Computed values

| crystal | symmetry | system | method | result |
|---|---|---|---|---|
| BaGeP | P-6m2 | - | PBEsol+D3(BJ) | average DOS within approximately ±0.2 eV of the Fermi level 0.500 states/eV per atom; ⟨vF⟩ 6.223 10⁵ m/s |
| Ag2Tl | Cm, no. 8 | in the Ag2Al lattice | r2SCAN | average DOS within approximately ±0.2 eV of the Fermi level 0.254 states/eV per atom |